Computed values

## Ti$_{6}$VGa$_{5}$ (P2/m)
r²SCAN results
average net Bader charge per Ti atom: 0.94 e
average net Bader charge per V atom: -0.10 e
average net Bader charge per Ga atom: -1.10 e

## TlYGeBr$_{6}$ (P312)
r²SCAN+rVV10 results
average net Bader charge per Tl atom: 0.73 e
average net Bader charge per Y atom: 2.08 e
average net Bader charge per Ge atom: 1.03 e
average net Bader charge per Br atom: -0.64 e

## Pd$_{12}$PtSb$_{3}$ (P4/mmm)
r²SCAN results
average net Bader charge per Pd atom: -0.14 e
average net Bader charge per Pt atom: -0.31 e
average net Bader charge per Sb atom: 0.68 e

## Nb5ZnSn3 (P63/mcm)
r²SCAN results
average net Bader charge per Nb atom: 0.69 e
average net Bader charge per Zn atom: -0.70 e
average net Bader charge per Sn atom: -0.92 e

## SrUHfS$_{6}$ (P$\bar{3}$1c)
r²SCAN+rVV10 results
average net Bader charge per Sr atom: 1.60 e
average net Bader charge per U atom: 2.20 e
average net Bader charge per Hf atom: 2.25 e
average net Bader charge per S atom: -1.01 e

## LiBaLaBr$_{6}$ (P$\bar{3}$1c)
r²SCAN+rVV10 results
average net Bader charge per Li atom: 0.92 e
average net Bader charge per Ba atom: 1.60 e
average net Bader charge per La atom: 2.03 e
average net Bader charge per Br atom: -0.76 e

## La$_{2}$MgCu$_{3}$Ge$_{4}$ (P$\bar{4}$m2)
r²SCAN results
average net Bader charge per La atom: 1.53 e
average net Bader charge per Mg atom: 1.55 e
average net Bader charge per Cu atom: -0.32 e
average net Bader charge per Ge atom: -0.91 e

## Ba$_{2}$CdIrO$_{6}$ (Fm$\bar{3}$m)
r²SCAN results
average net Bader charge per Ba atom: 1.61 e
average net Bader charge per Cd atom: 1.39 e
average net Bader charge per Ir atom: 2.27 e
average net Bader charge per O atom: -1.15 e

## PuH$_{2}$Cl$_{6}$ (C2/c)
r²SCAN+rVV10 results
average net Bader charge per Pu atom: 2.24 e
average net Bader charge per H atom: 0.35 e
average net Bader charge per Cl atom: -0.49 e

## Y3Rh4 (R-3)
r²SCAN results
average net Bader charge per Y atom: 1.61 e
average net Bader charge per Rh atom: -1.21 e

## Li$_{2}$ZnSnTe$_{4}$ (Pc)
r²SCAN+rVV10 results
average net Bader charge per Li atom: 0.87 e
average net Bader charge per Zn atom: 0.60 e
average net Bader charge per Sn atom: 0.85 e
average net Bader charge per Te atom: -0.80 e

## CuCrTiS4 (P2)
r²SCAN results
average net Bader charge per Cu atom: 0.65 e
average net Bader charge per Cr atom: 1.38 e
average net Bader charge per Ti atom: 1.85 e
average net Bader charge per S atom: -0.97 e

## Y2Pd2Si (C2/c)
r²SCAN results
average net Bader charge per Y atom: 1.66 e
average net Bader charge per Pd atom: -1.21 e
average net Bader charge per Si atom: -0.90 e

## Ta3Ru5 (Cmmm)
r²SCAN results
average net Bader charge per Ta atom: 1.36 e
average net Bader charge per Ru atom: -0.82 e

## Ba$_{4}$SnP (C2/c)
r²SCAN results
average net Bader charge per Ba atom: 1.06 e
average net Bader charge per Sn atom: -2.29 e
average net Bader charge per P atom: -1.96 e

## C$_{11}$H$_{21}$NO$_{7}$ (P2$_{1}$)
r²SCAN+rVV10 results
average net Bader charge per C atom: 0.49 e
average net Bader charge per H atom: 0.21 e
average net Bader charge per O atom: -1.21 e
average net Bader charge per N atom: -1.33 e

## MnSe$_{3}$O$_{9}$ (Cc)
r²SCAN+U results
average net Bader charge per Mn atom: 1.67 e
average net Bader charge per Se atom: 2.62 e
average net Bader charge per O atom: -1.06 e

## NaCm(CO$_{3}$)$_{2}$ (Pmc2$_{1}$)
r²SCAN results
average net Bader charge per Na atom: 0.90 e
mean net atomic charge of curium from Bader analysis: 2.27 e
average net Bader charge per C atom: 2.36 e
average net Bader charge per O atom: -1.31 e

## Ni$_{3}$AuGa$_{2}$ (P4/mmm)
r²SCAN results
average net Bader charge per Ni atom: -0.14 e
average net Bader charge per Au atom: -0.36 e
average net Bader charge per Ga atom: 0.38 e

## BaNiSb$_{2}$ (Cmcm)
r²SCAN+rVV10 results
average net Bader charge per Ba atom: 1.24 e
average net Bader charge per Ni atom: -0.29 e
average net Bader charge per Sb atom: -0.47 e

## As$_{2}$O$_{2}$Cl$_{6}$ (P2$_{1}$/c)
r²SCAN+rVV10 results
average net Bader charge per As atom: 2.25 e
average net Bader charge per O atom: -1.09 e
average net Bader charge per Cl atom: -0.39 e

## LuUF$_{6}$ (Fm$\bar{3}$m)
r²SCAN+U results
average net Bader charge per Lu atom: 2.38 e
average net Bader charge per U atom: 2.43 e
average net Bader charge per F atom: -0.80 e

## NaCdAlCl$_{6}$ (P312)
r²SCAN+rVV10 results
average net Bader charge per Na atom: 0.89 e
average net Bader charge per Cd atom: 1.23 e
average net Bader charge per Al atom: 2.47 e
average net Bader charge per Cl atom: -0.77 e

## tetragonal yttrium dicarbide (I4/mmm)
r²SCAN results
average net Bader charge per Y atom: 1.97 e
average net Bader charge per C atom: -0.98 e